Calculated properties

| Crystal | Symmetry | Functional | Result |
|---|---|---|---|
| Sr2PN3 | Cmcm, No. 63 | DFT (r2SCAN) | average Bader volume per Sr atom 17.7 Å3; average Bader volume per P atom 3.9 Å3; average Bader volume per N atom 17.2 Å3 |
| IrAsBr2 | P3m1, No. 156 | r2SCAN+rVV10 | me* in the ab plane 0.48 m_0; electron effective mass along c 0.55 m_0 |
| Pu2Br3F2 | C2/m, No. 12 | r2SCAN+U | Pu magnetic moment 4.81 μ_B |
| cadmium zinc selenide CdZnSe2 | P-4m2, No. 115 | r2SCAN+rVV10 | main component Vzz of the EFG tensor at Cd -3.33 ×10²¹ V/m²; cadmium electric field gradient (EFG) asymmetry parameter 0.00; main component Vzz of the EFG tensor at Zn 1.23 ×10²¹ V/m²; zinc electric field gradient (EFG) asymmetry parameter 0.00; magnitude of CQ(Zn) 3.64 MHz; highest ν_NQR(Zn) 1.09 MHz |
| MgPd3Au4 intermetallic | C222, No. 21 | DFT (r2SCAN) | volume 16.3 Å^3/atom |
| WMo2 intermetallic | P-3m1, No. 164 | DFT (r2SCAN) | NN Mo–Mo separation 2.73 Å; NN W–W separation 2.73 Å |
| Sr2HgUS5 | Cmc21 | r2SCAN+rVV10 | ΔHf -1.75 eV atom⁻¹ |
| Rh2Zn3Ga2 intermetallic | C2/m, No. 12 | DFT (r2SCAN) | density of states at the Fermi level 0.26 per eV per atom |